First-principles data

reduced-density amorphous InGaZnO4 (ρ = 5.53 g cm⁻³), O atom (bonded to 3 In and 1 Zn; 2.82 Å from the defect) at an O vacancy holding one H (charge -1; as H on metal; the missing O was bonded to 3 In and 1 Ga; nearest metals Ga at 2.0 Å, In at 2.2 Å, In at 2.3 Å, In at 2.7 Å and In at 3.0 Å)
functional: r2SCAN
remark: such values missed their lab check; a learned potential made the glass; metals trap two of the electrons, and in HSE06 such forms are almost never as stable as charge +1
electric quadrupole coupling constant C_Q of the O-17 nucleus: 1.62 MHz
electric-field-gradient (EFG) asymmetry η: 0.81